DFT results

Ta [Im-3m], Fe on Ta's site
functional: PBEsol + defect scattering theory
remark: it's magnetic in only some functionals
residual resistivity in the dilute limit: 2.17 μΩ cm per at.%